{"formula": "CoGa2Al6", "sg": "P-62m", "case": "(10-10) surface, 17.8 Å film", "xc": "HSE03", "density of states within about 0.2 eV of the Fermi energy [states/eV per atom]": 0.263}
{"formula": "Sc2Hf2Zr", "sg": "R-3m, No. 166", "case": "neutral Zr on the Sc site, 35-site supercell, all Δμ = 0 relative to the elemental phases", "xc": "PET-MAD-S 1.6 (machine-learned potential)", "formation enthalpy [eV]": -0.05}
{"formula": "SnI2O6F2", "sg": "P21, No. 4", "case": "two-dimensional crystal, 1 monolayer", "xc": "rVV10", "E_vac − E_VBM [eV]": 7.54}
{"formula": "MoCoP", "sg": "Pnma, No. 62", "case": "neutral vacancy on the Co sublattice, supercell size: 24 atoms", "xc": "DFT-HSE06", "density of states within about 0.4 eV of the Fermi energy [states/eV per atom]": 0.432}
{"formula": "Ti2NbGe6 (001) surface", "sg": "C222, No. 21", "case": "slab thickness = 13.5 Å", "xc": "r²SCAN+D3(BJ)", "vacuum work function [eV]": 4.12}
{"formula": "MoTlOCl4", "sg": "C2, No. 5", "case": "two-dimensional crystal, 2-layer slab", "xc": "rVV10", "E_vac − E_VBM [eV]": 6.26}
{"formula": "Y4CuZn2Ga", "sg": "R-3m, No. 166", "xc": "DFT-PBEsol", "enthalpy of formation [eV atom⁻¹]": -0.39}
{"formula": "Ba2AgO6I", "sg": "R-3", "xc": "DFT-r2SCAN", "unit-cell parameter a [Å]": 6.035, "lattice constant c [Å]": 14.48}